Relaxed structures from a DFT study of interstitial H near the interface of Si2N2O on Si(001)

They can include metastable forms and reference structures, such as a clean host or a free molecule. Learned potentials proposed many of the starting structures, and made any amorphous part.

A periodic cell (H9N50O25Si161, net moment 1 μB), relaxed in r2SCAN:
245
Lattice="11.5491 0 0 0 11.5491 0 -0.0578 0.2343 28.0609" pbc="T T T"
N 11.302 0.2 0.143
O 7.342 7.462 0.105
N 3.488 3.306 0.355
Si 6.564 11.434 0.635
Si 9.482 3.896 0.719
Si 1.35 0.304 0.864
Si 5.087 3.663 0.925
Si 5.877 7.604 0.871
Si 1.351 7.756 0.911
Si 9.692 0.073 0.966
Si 10.464 7.798 0.993
Si 2.072 4.01 1.14
Si 5.846 1.731 2.023
Si 1.888 9.801 2.039
Si 9.609 5.859 2.079
Si 5.949 9.626 2.095
Si 9.51 2.042 2.243
Si 5.574 5.68 2.199
Si 9.746 9.665 2.255
Si 1.627 2.052 2.363
Si 1.91 5.968 2.371
Si 3.789 1.519 3.159
Si 3.89 9.763 3.371
Si 7.633 5.812 3.452
Si 7.598 1.972 3.584
Si 11.459 5.776 3.601
Si 7.772 9.611 3.568
Si 0.083 9.742 3.617
Si 11.35 2.028 3.743
Si 3.816 6.014 3.693
H 3.952 2.998 4.04
Si 7.648 3.932 4.892
Si 7.672 7.705 4.921
Si 11.523 7.767 4.926
Si 3.859 7.941 4.932
Si 3.824 11.565 4.9
Si 7.689 11.575 4.911
Si 11.499 0.068 5.015
Si 11.453 3.946 5.043
Si 3.806 4.183 5.11
Si 1.912 0.09 6.296
Si 5.755 0.082 6.262
Si 1.855 3.936 6.342
Si 9.52 3.937 6.338
Si 5.777 3.99 6.323
Si 1.912 7.8 6.283
Si 5.763 7.82 6.313
Si 9.593 7.754 6.306
Si 9.566 11.599 6.34
Si 5.75 2.024 7.623
Si 1.91 2.005 7.669
Si 9.568 2.001 7.671
Si 9.575 5.846 7.698
Si 1.905 5.867 7.659
Si 5.751 5.887 7.689
Si 1.888 9.717 7.662
Si 5.755 9.744 7.673
Si 9.566 9.682 7.692
Si 3.837 2.037 9.005
Si 7.648 2.021 9.026
Si 11.514 2.013 9.008
Si -0.018 5.828 9.018
Si 3.812 5.834 9.031
Si 3.82 9.729 9.026
Si 11.519 9.706 9.029
Si 7.659 5.862 9.067
Si 7.651 9.737 9.066
Si -0.015 7.748 10.347
Si 3.816 7.771 10.345
Si 3.828 0.138 10.375
Si 7.652 0.133 10.419
Si 11.519 0.107 10.374
Si -0.018 3.912 10.412
Si 3.808 3.918 10.429
Si 7.656 3.916 10.429
Si 7.645 7.792 10.387
Si 9.604 0.12 11.74
Si 1.903 0.176 11.73
Si 5.712 7.739 11.721
Si 1.907 7.773 11.705
Si 9.605 7.755 11.666
Si 5.718 0.139 11.782
Si 1.884 3.909 11.825
Si 5.726 3.892 11.802
Si 9.603 3.904 11.778
Si 5.686 9.689 12.997
Si 9.616 9.677 12.97
Si 1.897 9.756 12.962
Si 5.74 5.826 13.125
Si 1.914 5.883 13.123
Si 9.567 5.872 13.07
Si 9.649 1.993 13.191
Si 1.881 2.007 13.27
Si 5.712 2.021 13.264
Si 7.656 9.554 14.218
Si 3.764 9.709 14.347
Si -0.005 9.839 14.292
Si 11.486 5.999 14.397
Si 7.725 1.947 14.537
Si 3.843 5.81 14.517
Si 7.669 5.785 14.48
Si 3.78 1.995 14.716
Si 11.509 2.047 14.701
Si 7.648 11.378 15.604
Si 3.77 7.812 15.725
Si 7.59 7.758 15.741
Si -0.026 8.005 15.671
Si 7.813 3.895 15.912
Si -0.006 4.196 15.855
Si 3.787 11.451 15.917
Si 11.431 11.503 15.951
Si 3.799 4.011 16.092
Si 9.552 8.226 16.91
Si 5.835 10.699 16.901
Si 1.847 7.871 17.085
Si 5.642 8.183 17.069
Si 5.888 3.676 17.23
Si 9.357 11.125 17.171
Si 9.731 4.421 17.327
Si 1.792 4.648 17.331
Si 1.817 11.111 17.262
O 9.281 1.018 18
N 1.682 6.307 18.032
N 1.897 9.45 17.983
N 9.096 9.594 18.056
N 6.076 2.2 18.266
H 10.074 3.354 18.291
O 5.308 7.273 18.438
O 1.485 3.51 18.495
Si 9.761 6.582 18.462
N 1.921 0.664 18.609
N 6.3 4.699 18.628
Si 6.145 0.501 18.727
N 8.249 7.153 19.087
Si 1.72 2.209 19.421
Si 5.492 5.981 19.427
Si 8.843 1.465 19.483
Si 6.635 3.27 19.508
Si 8.291 8.847 19.476
N 11.012 7.043 19.644
N 4.848 11.214 19.606
Si 3.307 0.345 19.713
Si 1.107 6.555 19.684
Si 1.646 9.454 19.686
N 7.493 0.48 19.87
H 7.905 6.672 19.914
O 6.807 9.384 19.928
N 3.366 2.054 19.965
N 8.234 3.022 19.97
N 4.097 5.139 19.999
O 0.067 9.654 20.03
N 2.097 7.91 20.342
O 10.117 1.171 20.44
N 2.51 10.627 20.605
Si 4.11 3.414 20.665
Si 10.837 8.398 20.721
Si 5.503 10.007 20.745
O 5.703 3.125 20.848
N 1.327 5.312 20.786
O 6.263 6.472 20.835
N 0.801 2.488 20.939
N 9.217 8.779 20.942
Si 2.987 5.472 21.246
N 4.718 8.586 21.433
Si 7.488 0.332 21.585
Si 10.838 2.067 21.589
Si 8.425 3.265 21.687
O 10.037 3.495 21.789
Si 1.33 3.901 21.787
Si 3.067 8.127 21.81
N 3.047 3.877 21.878
N 6.022 11.13 21.983
H 7.683 4.435 22.134
Si 5.898 7.447 22.111
O -0.03 8.189 22.185
Si 2.412 10.774 22.278
N 8.71 10.972 22.326
N 8.031 1.766 22.486
N 3.042 6.579 22.522
Si 8.672 9.288 22.478
N 7.155 8.476 22.748
O 3.603 11.733 22.705
O 1.063 11.415 22.841
N 2.587 9.258 22.991
Si 5.123 0.321 23.208
N 10.744 1.418 23.21
Si 9.13 0.709 23.4
N 5.162 2.032 23.381
H 6.041 2.529 23.418
N 0.796 4.255 23.439
N 5.369 6.381 23.469
H 6.769 8.825 23.626
Si 11.088 8.067 23.745
Si 0.804 1.08 23.884
O 7.931 6.053 23.868
N 10.52 6.491 23.937
N 9.718 9.113 23.908
N 2.192 2.117 23.957
Si 3.762 5.968 23.995
Si 3.867 2.599 24.301
N 3.486 4.307 24.445
Si 11.304 5.094 24.426
Si 6.511 5.956 24.616
Si 2.186 9.356 24.646
Si 1.88 3.668 24.668
Si 9.196 5.936 24.823
N 0.868 8.213 24.845
N 5.389 11.342 24.8
N 8.505 11.553 24.89
N 9.859 4.346 25.015
H 1.777 10.693 24.954
H 5.211 10.393 25.102
O 6.533 4.454 25.229
Si 9.188 10.02 25.27
O 0.557 0.71 25.446
N 3.193 6.777 25.414
O 3.447 9.289 25.743
O 6.419 7.097 25.782
N 0.652 5.53 25.879
Si 1.496 6.979 25.878
N 4.116 2.057 25.969
Si 5.404 0.949 26.063
N 6.846 1.937 26.146
O 8.061 9.179 26.105
O 8.904 6.675 26.243
Si 8.247 0.966 26.349
N 9.779 1.73 26.302
N 1.619 3.233 26.334
O 10.408 10.473 26.254
Si 9.748 3.423 26.442
Si 10.957 0.462 26.521
Si 6.859 3.607 26.601
Si 7.685 7.693 26.607
Si 3.538 7.935 26.655
Si 2.923 2.411 27.137
Si 0.783 4.413 27.258
N 8.356 3.868 27.364
N 1.974 7.667 27.395
O 5.452 11.604 27.434
O 5.77 4.226 27.588
H 10.002 8.183 27.643
N 10.775 3.966 27.696
O 4.701 8.003 27.739
O 2.381 0.987 27.766
N 8.154 0.241 27.968

A periodic cell (H9N50O25Si161, net moment 1 μB), relaxed in r2SCAN:
245
Lattice="11.5491 0 0 0 11.5491 0 -0.0578 0.2343 28.0609" pbc="T T T"
O 7.347 7.494 0.103
N 11.311 0.241 0.162
N 3.478 3.353 0.308
Si 9.48 3.924 0.72
Si 6.544 11.483 0.665
Si 1.365 0.355 0.881
Si 5.069 3.716 0.931
Si 5.884 7.635 0.87
Si 1.351 7.786 0.905
Si 9.69 0.107 0.98
Si 10.465 7.819 0.992
Si 2.073 4.066 1.107
Si 1.876 9.833 2.035
Si 5.851 1.826 2.059
Si 9.614 5.88 2.082
Si 5.96 9.653 2.092
Si 5.584 5.721 2.187
Si 9.517 2.07 2.251
Si 9.746 9.685 2.253
Si 1.615 2.143 2.364
Si 1.917 6.006 2.365
Si 3.813 2.32 3.199
Si 3.892 9.759 3.342
Si 7.636 5.827 3.448
Si 7.615 1.994 3.594
Si 11.468 5.786 3.597
Si 7.776 9.62 3.573
Si 0.081 9.749 3.62
Si 3.826 5.997 3.687
Si 11.351 2.051 3.751
H 3.787 1.218 4.452
Si 7.663 3.947 4.896
Si 3.822 3.98 4.878
Si 7.676 7.707 4.923
Si 11.524 7.768 4.926
Si 3.858 7.942 4.934
Si 7.692 11.581 4.911
Si 11.507 0.075 5.014
Si 11.466 3.959 5.052
Si 3.831 11.333 5.084
Si 1.917 3.895 6.273
Si 5.738 3.937 6.251
Si 9.531 3.94 6.341
Si 1.912 7.784 6.285
Si 5.766 7.801 6.313
Si 9.596 7.753 6.308
Si 5.801 11.567 6.327
Si 9.572 11.596 6.341
Si 1.877 11.576 6.364
Si 5.747 2.009 7.618
Si 1.927 5.822 7.622
Si 5.729 5.837 7.645
Si 1.922 1.995 7.658
Si 9.574 1.998 7.669
Si 9.578 5.841 7.698
Si 1.87 9.662 7.709
Si 5.779 9.689 7.719
Si 9.571 9.675 7.698
Si 3.84 2.018 9.007
Si 7.65 2.004 9.019
Si 11.523 1.997 9.001
Si -0.001 5.798 8.993
Si 3.814 5.814 9.021
Si 7.643 5.832 9.038
Si 3.824 9.705 9.044
Si 7.671 9.704 9.095
Si 11.505 9.674 9.06
Si 3.83 0.122 10.38
Si 7.655 0.119 10.421
Si 11.523 0.093 10.376
Si -0.012 3.895 10.406
Si 3.81 3.903 10.426
Si 7.655 3.898 10.421
Si -0.011 7.706 10.35
Si 3.819 7.744 10.35
Si 7.646 7.748 10.388
Si 9.607 0.107 11.741
Si 1.905 0.163 11.734
Si 5.715 7.718 11.725
Si 9.607 7.712 11.667
Si 1.909 7.753 11.709
Si 5.722 0.127 11.785
Si 1.887 3.896 11.824
Si 5.728 3.879 11.801
Si 9.605 3.888 11.772
Si 1.897 9.74 12.962
Si 5.688 9.674 12.996
Si 9.617 9.653 12.957
Si 5.742 5.809 13.13
Si 9.568 5.846 13.08
Si 1.914 5.867 13.128
Si 9.65 1.98 13.191
Si 1.882 1.996 13.272
Si 5.714 2.01 13.266
Si 7.66 9.54 14.214
Si 3.765 9.699 14.346
Si -0.008 9.825 14.288
Si 11.487 5.986 14.404
Si 7.726 1.939 14.539
Si 3.844 5.8 14.52
Si 7.67 5.77 14.487
Si 3.782 1.988 14.717
Si 11.51 2.04 14.702
Si 7.652 11.366 15.599
Si 7.591 7.748 15.742
Si 3.77 7.805 15.726
Si -0.029 7.997 15.674
Si 7.815 3.884 15.92
Si -0.006 4.187 15.863
Si 3.789 11.444 15.915
Si 11.43 11.494 15.948
Si 3.797 4.005 16.095
Si 9.55 8.221 16.915
Si 5.838 10.694 16.9
Si 1.847 7.871 17.086
Si 5.642 8.18 17.069
Si 5.885 3.674 17.232
Si 9.357 11.12 17.172
Si 9.732 4.417 17.337
Si 1.791 4.649 17.334
Si 1.819 11.11 17.26
O 9.276 1.013 18
N 1.679 6.309 18.033
N 1.899 9.451 17.982
N 9.094 9.591 18.058
N 6.072 2.199 18.267
H 10.079 3.35 18.299
O 5.308 7.274 18.439
O 1.485 3.512 18.498
Si 9.76 6.583 18.472
N 1.922 0.666 18.604
N 6.297 4.7 18.628
Si 6.145 0.501 18.727
N 8.249 7.155 19.098
Si 1.718 2.209 19.422
Si 5.491 5.982 19.429
Si 8.84 1.466 19.484
Si 6.631 3.27 19.508
Si 8.29 8.851 19.483
N 4.848 11.215 19.605
Si 3.307 0.348 19.712
Si 1.104 6.563 19.686
N 11.01 7.053 19.65
Si 1.645 9.46 19.686
N 7.489 0.483 19.873
H 7.905 6.676 19.926
O 6.806 9.389 19.932
N 3.364 2.055 19.967
N 8.232 3.024 19.967
N 4.096 5.142 20.001
O 0.066 9.664 20.024
N 2.095 7.917 20.342
O 10.114 1.173 20.441
N 2.509 10.634 20.606
Si 4.106 3.417 20.666
Si 10.836 8.412 20.724
Si 5.501 10.013 20.749
O 5.7 3.128 20.848
N 1.325 5.318 20.783
O 6.26 6.476 20.837
N 0.797 2.491 20.937
N 9.217 8.794 20.948
Si 2.985 5.477 21.246
N 4.716 8.592 21.433
Si 7.481 0.343 21.59
Si 10.834 2.072 21.588
Si 8.422 3.275 21.683
O 10.035 3.502 21.783
Si 1.324 3.906 21.783
Si 3.065 8.133 21.811
N 3.042 3.881 21.876
N 6.015 11.139 21.987
H 7.684 4.449 22.125
Si 5.897 7.456 22.112
O -0.03 8.214 22.189
Si 2.408 10.782 22.28
N 8.702 10.986 22.336
N 8.025 1.779 22.486
N 3.038 6.585 22.521
Si 8.671 9.303 22.485
N 7.153 8.486 22.749
O 3.598 11.736 22.72
O 1.056 11.422 22.84
N 2.586 9.265 22.99
Si 5.12 0.33 23.216
N 10.738 1.429 23.211
Si 9.123 0.726 23.406
N 5.154 2.043 23.375
H 6.033 2.541 23.417
N 0.784 4.267 23.43
N 5.364 6.394 23.47
H 6.769 8.827 23.632
Si 11.087 8.091 23.749
Si 0.796 1.086 23.885
N 2.181 2.127 23.949
O 7.927 6.074 23.866
N 10.516 6.514 23.93
N 9.719 9.138 23.919
Si 3.757 5.978 23.996
Si 3.856 2.61 24.291
N 3.474 4.318 24.44
Si 11.298 5.115 24.416
Si 6.509 5.974 24.618
Si 2.192 9.373 24.646
Si 1.867 3.678 24.658
Si 9.193 5.96 24.82
N 0.867 8.238 24.849
N 5.396 11.363 24.813
H 1.795 10.716 24.947
N 8.504 11.581 24.902
N 9.853 4.369 25.012
H 5.228 10.413 25.116
O 6.533 4.474 25.229
Si 9.186 10.049 25.281
O 0.547 0.714 25.446
N 3.193 6.792 25.413
O 3.452 9.303 25.741
O 6.417 7.12 25.781
N 0.649 5.553 25.865
Si 1.496 7 25.875
N 4.104 2.073 25.957
Si 5.399 0.977 26.072
O 8.052 9.206 26.104
N 6.84 1.966 26.152
O 8.904 6.704 26.238
N 9.776 1.756 26.317
N 1.59 3.241 26.319
O 10.391 10.502 26.285
Si 8.24 0.997 26.362
Si 9.74 3.451 26.444
Si 10.957 0.491 26.537
Si 6.847 3.637 26.611
Si 7.684 7.719 26.603
Si 3.541 7.95 26.655
Si 2.913 2.443 27.121
Si 0.776 4.44 27.242
N 8.349 3.895 27.369
N 1.975 7.687 27.393
O 5.439 11.654 27.458
O 5.753 4.266 27.581
H 10.002 8.201 27.642
N 10.768 4.002 27.692
O 4.701 8.026 27.742
O 2.389 1.022 27.775
N 8.138 0.289 27.993

A periodic cell (H9N50O25Si161, charge -1), relaxed in r2SCAN:
245
Lattice="11.5491 0 0 0 11.5491 0 -0.0578 0.2343 28.0609" pbc="T T T"
O 7.351 7.481 0.107
N 11.334 0.241 0.177
N 3.512 3.324 0.363
Si 9.501 3.904 0.737
Si 6.553 11.482 0.658
Si 1.387 0.366 0.929
Si 5.114 3.694 0.906
Si 5.889 7.631 0.88
Si 1.356 7.761 0.916
Si 9.712 0.111 0.994
Si 10.47 7.81 0.997
Si 2.076 3.959 1.189
Si 5.889 1.809 2.035
Si 1.884 9.809 2.037
Si 9.615 5.874 2.086
Si 5.957 9.652 2.103
Si 5.577 5.706 2.196
Si 9.552 2.066 2.272
Si 9.754 9.681 2.255
Si 1.91 5.962 2.353
Si 1.82 2.037 2.506
Si 3.879 9.758 3.373
Si 7.639 5.827 3.453
Si 7.625 2.005 3.577
Si 11.469 5.78 3.603
Si 7.782 9.628 3.574
Si 0.087 9.755 3.624
Si 4.152 1.95 3.719
Si 11.418 2.046 3.707
Si 3.805 5.962 3.687
H 5.501 2.019 4.651
Si 7.672 0.047 4.901
Si 7.651 3.946 4.89
Si 3.791 3.969 4.913
Si 7.672 7.716 4.917
Si 11.525 7.773 4.921
Si 3.858 7.917 4.915
Si 3.799 11.546 4.911
Si 11.49 0.094 5.006
Si 11.458 3.941 5.038
Si 5.724 3.956 6.248
Si 1.896 0.074 6.295
Si 5.736 0.061 6.254
Si 9.554 0.057 6.322
Si 1.889 3.93 6.285
Si 9.523 3.947 6.325
Si 1.916 7.799 6.277
Si 5.76 7.813 6.308
Si 9.595 7.76 6.302
Si 1.912 2.012 7.644
Si 5.742 2.019 7.593
Si 1.921 5.848 7.631
Si 5.738 5.851 7.644
Si 9.563 2.007 7.659
Si 9.578 5.847 7.69
Si 1.887 9.711 7.664
Si 5.766 9.735 7.671
Si 9.566 9.691 7.684
Si 3.838 2.035 8.99
Si 7.636 2.018 9.006
Si 11.517 2.013 8.988
Si -0.005 5.821 8.995
Si 3.819 5.833 9.016
Si 7.646 5.852 9.036
Si 3.826 9.724 9.021
Si 11.518 9.702 9.026
Si 7.654 9.725 9.065
Si -0.01 7.738 10.335
Si 3.817 7.766 10.336
Si 3.828 0.138 10.364
Si 7.652 0.132 10.406
Si 11.522 0.109 10.362
Si -0.015 3.91 10.398
Si 3.809 3.916 10.415
Si 7.653 3.912 10.411
Si 7.646 7.775 10.374
Si 9.606 0.12 11.728
Si 1.905 0.176 11.722
Si 5.714 7.737 11.713
Si 9.607 7.742 11.655
Si 1.91 7.772 11.699
Si 5.72 0.139 11.772
Si 1.886 3.911 11.815
Si 5.727 3.893 11.792
Si 9.603 3.904 11.765
Si 5.69 9.689 12.99
Si 9.62 9.673 12.956
Si 1.899 9.756 12.958
Si 5.742 5.826 13.12
Si 1.915 5.883 13.118
Si 9.57 5.868 13.067
Si 9.651 1.993 13.182
Si 1.885 2.009 13.262
Si 5.716 2.022 13.257
Si 7.662 9.557 14.211
Si 3.767 9.711 14.343
Si -0.004 9.838 14.286
Si 11.489 6 14.396
Si 7.729 1.95 14.532
Si 3.846 5.813 14.514
Si 7.672 5.787 14.476
Si 3.785 1.998 14.711
Si 11.513 2.051 14.695
Si 7.656 11.38 15.601
Si 3.774 7.816 15.725
Si 7.596 7.762 15.739
Si -0.023 8.008 15.672
Si 7.818 3.899 15.91
Si 0 4.199 15.856
Si 3.793 11.455 15.915
Si 11.437 11.506 15.948
Si 3.805 4.015 16.092
Si 9.556 8.231 16.914
Si 5.843 10.706 16.901
Si 1.852 7.878 17.087
Si 5.648 8.189 17.067
Si 5.895 3.682 17.232
Si 9.364 11.131 17.172
Si 9.737 4.428 17.328
Si 1.798 4.654 17.333
Si 1.825 11.119 17.263
O 9.289 1.022 18.006
N 1.687 6.314 18.036
N 1.904 9.458 17.986
N 9.102 9.601 18.06
N 6.086 2.206 18.269
H 10.078 3.362 18.293
O 5.317 7.279 18.439
O 1.491 3.518 18.499
Si 9.771 6.591 18.469
N 1.93 0.674 18.61
N 6.309 4.707 18.63
Si 6.156 0.507 18.731
N 8.261 7.163 19.098
Si 1.728 2.218 19.427
Si 5.502 5.989 19.43
Si 8.853 1.472 19.49
Si 6.644 3.277 19.51
Si 8.301 8.858 19.485
N 4.857 11.223 19.611
Si 3.316 0.354 19.717
Si 1.117 6.563 19.691
N 11.021 7.053 19.652
Si 1.655 9.463 19.69
N 7.503 0.489 19.878
H 7.917 6.683 19.925
O 6.817 9.395 19.936
N 3.375 2.063 19.968
N 8.244 3.029 19.974
N 4.108 5.147 20.005
O 0.076 9.663 20.033
N 2.108 7.92 20.346
O 10.129 1.181 20.447
N 2.516 10.639 20.609
Si 4.12 3.422 20.672
Si 10.846 8.409 20.73
O 5.713 3.132 20.849
N 1.339 5.321 20.793
O 6.272 6.485 20.836
Si 5.513 10.021 20.755
N 0.811 2.498 20.945
N 9.227 8.796 20.951
Si 2.999 5.481 21.253
N 4.729 8.598 21.438
Si 7.498 0.345 21.596
Si 10.849 2.077 21.599
Si 8.434 3.275 21.691
O 10.046 3.506 21.789
Si 1.343 3.908 21.8
Si 3.077 8.139 21.817
N 3.06 3.887 21.884
N 6.03 11.147 21.989
H 7.694 4.449 22.133
Si 5.91 7.46 22.116
O -0.021 8.202 22.193
Si 2.418 10.789 22.285
N 8.719 10.988 22.34
N 8.04 1.78 22.493
N 3.056 6.591 22.526
Si 8.687 9.304 22.492
O 3.612 0.199 22.703
N 7.168 8.49 22.753
O 1.073 11.436 22.848
N 2.594 9.271 22.994
Si 5.129 0.341 23.215
N 10.752 1.432 23.219
Si 9.139 0.725 23.418
N 5.162 2.052 23.382
H 6.042 2.545 23.446
N 0.805 4.265 23.443
N 5.384 6.391 23.469
H 6.793 8.814 23.647
Si 11.101 8.081 23.757
Si 0.813 1.096 23.901
O 7.95 6.079 23.862
N 10.535 6.505 23.946
N 9.737 9.135 23.922
N 2.196 2.138 23.966
Si 3.777 5.981 24.004
Si 3.868 2.612 24.316
Si 11.317 5.105 24.434
N 3.494 4.323 24.453
Si 6.532 5.97 24.615
Si 1.885 3.693 24.695
Si 2.195 9.367 24.654
Si 9.209 5.949 24.827
N 5.402 11.363 24.804
N 0.883 8.219 24.851
N 8.52 11.574 24.909
N 9.868 4.359 25.017
H 1.777 10.704 24.952
H 5.238 10.412 25.106
O 6.57 4.464 25.214
Si 9.208 10.045 25.291
N 3.215 6.8 25.413
O 0.566 0.719 25.458
O 3.456 9.309 25.746
O 6.436 7.113 25.778
N 0.693 5.52 25.871
Si 1.517 6.983 25.882
N 4.125 2.069 25.976
Si 5.418 0.968 26.073
N 6.859 1.957 26.149
O 8.076 9.193 26.107
O 8.915 6.688 26.245
N 9.797 1.75 26.32
O 10.418 10.499 26.285
Si 8.261 0.99 26.377
N 1.633 3.234 26.352
Si 9.758 3.445 26.454
Si 10.983 0.488 26.559
Si 6.872 3.629 26.605
Si 7.699 7.709 26.613
Si 3.549 7.956 26.663
Si 2.943 2.425 27.163
Si 0.81 4.414 27.291
N 8.364 3.882 27.375
N 1.986 7.678 27.394
O 5.465 11.617 27.436
O 5.766 4.279 27.551
H 10.006 8.194 27.647
N 10.782 4.008 27.692
O 4.717 8.032 27.738
O 2.405 1.005 27.795
N 8.158 0.28 27.997

A periodic cell (H9N50O25Si161, charge +1), relaxed in r2SCAN:
245
Lattice="11.5491 0 0 0 11.5491 0 -0.0578 0.2343 28.0609" pbc="T T T"
O 7.355 7.458 0.101
N 11.318 0.218 0.166
N 3.488 3.327 0.356
Si 6.531 11.428 0.636
Si 9.478 3.924 0.69
Si 5.887 7.609 0.849
Si 1.372 0.328 0.89
Si 5.087 3.697 0.901
Si 1.367 7.766 0.895
Si 9.695 0.077 0.968
Si 10.483 7.807 0.973
Si 2.062 4.024 1.129
Si 1.893 9.805 2.033
Si 5.733 1.761 2.052
Si 9.638 5.869 2.063
Si 5.948 9.614 2.09
Si 9.559 2.071 2.222
Si 5.561 5.696 2.178
Si 9.76 9.66 2.246
Si 1.652 2.091 2.405
Si 1.919 5.981 2.356
Si 7.616 1.685 3.396
Si 7.639 5.833 3.393
Si 3.889 9.751 3.374
Si 3.778 1.91 3.496
Si 7.782 9.556 3.545
Si 11.475 5.781 3.596
Si 0.092 9.741 3.614
Si 3.815 5.933 3.691
Si 11.355 2.036 3.759
H 7.418 2.748 4.552
Si 3.826 3.889 4.865
Si 7.674 7.681 4.931
Si 11.531 7.765 4.92
Si 3.857 7.898 4.918
Si 7.693 11.469 4.931
Si 3.816 11.584 4.885
Si 11.512 0.064 5.013
Si 11.485 3.955 5.044
Si 7.675 4.228 5.097
Si 1.921 0.068 6.303
Si 5.74 0.066 6.256
Si 1.928 3.896 6.281
Si 5.684 3.986 6.319
Si 1.918 7.787 6.279
Si 5.753 7.814 6.309
Si 9.606 7.753 6.305
Si 9.584 11.59 6.337
Si 9.599 3.958 6.4
Si 5.765 2.015 7.618
Si 1.933 5.832 7.621
Si 1.918 1.996 7.655
Si 9.568 1.986 7.68
Si 5.708 5.888 7.692
Si 9.594 5.873 7.734
Si 1.892 9.698 7.665
Si 5.755 9.735 7.675
Si 9.57 9.677 7.698
Si 3.842 2.028 8.999
Si 7.65 2.012 9.031
Si 11.527 2.001 9.002
Si 0.02 5.811 9.01
Si 3.821 9.72 9.031
Si 11.526 9.693 9.031
Si 3.796 5.833 9.05
Si 7.643 5.844 9.053
Si 7.651 9.726 9.065
Si 0.004 7.732 10.343
Si 3.833 0.132 10.374
Si 7.655 0.121 10.42
Si 11.526 0.096 10.372
Si -0.01 3.898 10.409
Si 3.812 3.906 10.429
Si 7.656 3.907 10.429
Si 3.813 7.771 10.357
Si 7.638 7.775 10.377
Si 9.61 7.733 11.649
Si 9.61 0.11 11.736
Si 1.909 0.171 11.73
Si 5.714 7.73 11.724
Si 1.91 7.77 11.718
Si 5.721 0.132 11.783
Si 1.889 3.898 11.826
Si 5.728 3.884 11.805
Si 9.608 3.896 11.774
Si 5.69 9.682 12.998
Si 9.621 9.66 12.956
Si 1.9 9.754 12.967
Si 5.743 5.818 13.127
Si 1.918 5.873 13.124
Si 9.57 5.862 13.067
Si 9.653 1.984 13.187
Si 1.885 1.999 13.272
Si 5.716 2.013 13.266
Si 7.664 9.544 14.213
Si 3.769 9.704 14.348
Si -0.006 9.831 14.288
Si 11.488 5.992 14.395
Si 7.73 1.94 14.536
Si 3.847 5.802 14.518
Si 7.674 5.776 14.479
Si 3.785 1.988 14.717
Si 11.512 2.041 14.699
Si 7.657 11.369 15.599
Si 3.774 7.806 15.724
Si 7.595 7.751 15.739
Si -0.024 7.998 15.669
Si 7.819 3.888 15.912
Si -0.004 4.19 15.854
Si 3.794 11.446 15.918
Si 11.433 11.497 15.947
Si 3.803 4.004 16.094
Si 9.556 8.221 16.91
Si 5.843 10.692 16.898
Si 1.851 7.867 17.083
Si 5.647 8.178 17.066
Si 5.893 3.671 17.23
Si 9.363 11.12 17.172
Si 9.735 4.415 17.328
Si 1.794 4.645 17.33
Si 1.821 11.106 17.258
O 9.288 1.012 18
N 1.684 6.305 18.028
N 1.9 9.446 17.978
N 9.101 9.589 18.054
N 6.083 2.195 18.264
H 10.08 3.345 18.288
O 5.313 7.268 18.433
O 1.484 3.507 18.492
Si 9.766 6.578 18.464
N 1.925 0.661 18.601
N 6.306 4.695 18.626
Si 6.153 0.497 18.725
N 8.255 7.15 19.087
Si 1.722 2.205 19.417
Si 5.498 5.977 19.424
Si 8.849 1.46 19.484
Si 6.641 3.265 19.508
Si 8.295 8.845 19.476
N 11.015 7.043 19.644
N 4.853 11.211 19.6
Si 3.312 0.343 19.706
Si 1.11 6.554 19.682
Si 1.648 9.454 19.681
N 7.499 0.477 19.871
H 7.909 6.669 19.912
O 6.811 9.383 19.923
N 3.369 2.052 19.958
N 8.241 3.018 19.969
N 4.103 5.136 19.995
O 0.07 9.655 20.024
N 2.1 7.91 20.338
O 10.12 1.165 20.446
N 2.513 10.628 20.6
Si 4.114 3.411 20.659
Si 10.841 8.4 20.719
Si 5.506 10.006 20.739
O 5.707 3.119 20.846
N 1.333 5.31 20.781
O 6.269 6.47 20.831
N 0.805 2.483 20.937
N 9.221 8.78 20.943
Si 2.993 5.47 21.241
N 4.722 8.585 21.428
Si 7.491 0.332 21.586
Si 10.843 2.064 21.59
Si 8.431 3.265 21.685
O 10.043 3.493 21.791
Si 1.335 3.898 21.779
Si 3.071 8.126 21.804
N 3.053 3.874 21.875
N 6.024 11.129 21.98
H 7.688 4.435 22.13
Si 5.903 7.449 22.104
O -0.025 8.197 22.184
Si 2.414 10.776 22.272
N 8.71 10.972 22.336
N 8.033 1.766 22.488
N 3.044 6.578 22.517
Si 8.676 9.288 22.48
N 7.157 8.479 22.746
O 3.603 11.735 22.704
O 1.065 11.411 22.844
N 2.592 9.259 22.985
Si 5.124 0.318 23.202
N 10.747 1.418 23.216
Si 9.132 0.711 23.402
N 5.169 2.028 23.386
H 6.045 2.533 23.393
N 0.802 4.254 23.434
N 5.372 6.383 23.463
H 6.754 8.85 23.608
Si 11.095 8.073 23.742
Si 0.806 1.076 23.886
O 7.939 6.059 23.862
N 10.528 6.495 23.931
N 9.725 9.118 23.916
N 2.196 2.112 23.96
Si 3.767 5.967 23.985
Si 3.87 2.6 24.293
N 3.49 4.306 24.442
Si 11.311 5.097 24.415
Si 6.517 5.959 24.605
Si 2.194 9.361 24.638
Si 1.885 3.666 24.659
Si 9.204 5.94 24.815
N 0.874 8.22 24.844
N 5.39 11.34 24.798
N 8.513 11.558 24.902
N 9.864 4.346 25.007
H 1.792 10.699 24.953
H 5.197 10.395 25.102
O 6.54 4.452 25.212
Si 9.196 10.024 25.278
N 3.199 6.774 25.407
O 0.559 0.71 25.453
O 3.458 9.29 25.733
O 6.426 7.091 25.782
N 0.651 5.538 25.875
Si 1.502 6.983 25.868
N 4.118 2.065 25.968
Si 5.402 0.953 26.052
O 8.068 9.183 26.114
N 6.846 1.938 26.15
O 8.915 6.677 26.238
N 9.78 1.73 26.33
N 1.62 3.238 26.332
O 10.4 10.481 26.287
Si 8.245 0.968 26.356
Si 9.752 3.425 26.432
Si 10.967 0.468 26.535
Si 6.86 3.61 26.582
Si 7.695 7.692 26.597
Si 3.547 7.935 26.639
Si 2.928 2.426 27.133
Si 0.784 4.422 27.245
N 8.356 3.878 27.352
N 1.986 7.67 27.387
O 5.439 11.61 27.431
O 5.776 4.236 27.571
H 10.014 8.179 27.626
N 10.776 3.977 27.689
O 4.708 8.007 27.729
O 2.398 1.01 27.793
N 8.133 0.263 27.998
